DFT (LDA) run on two-dimensional SnTe monolayer with the SnS-type lattice, at -2% strain along the armchair axis with the other axis held, in a form with no polar shift, on the polar form's lattice (remark: not checked against measurements; it has no polar well) finished: energy relative to the polar form = 0.00 meV per 4-atom cell
DFT-r2SCAN run on two-dimensional GeS monolayer with the SnS-type lattice, in a form with the polar displacement along the diagonal, on its own relaxed lattice (remark: not checked against measurements) finished: energy relative to the polar form = 196.44 meV per 4-atom cell
DFT-r2SCAN run on an SnS-type monolayer of GeSe, at +1% biaxial strain, in a form with no polar shift, on the polar form's lattice (remark: not checked against measurements) finished: energy relative to the polar form = 787.56 meV per 4-atom cell